[PBEsol ΔSCF on r²SCAN+rVV10 geometries] Ir(111) with a quarter monolayer of O adsorbed at fcc hollows in a (2×2) pattern, surface Ir atom (bonded to 9 Ir, and to N of the adsorbate; 1.1 Å below the adsorbate-free surface's top heavy atom) beside intact adsorbed SiH3(NMe2), coverage 0.98 per nm² (remark: its lab check passed, but had no case like this; at best metastable, as a reacted form is lower): Ir 4f7/2 core-level binding energy (CLBE, Fermi-level reference, aligned to one measured peak) = 60.41 eV, XPS chemical shift of Ir 4f7/2 from the substrate component = -0.40 eV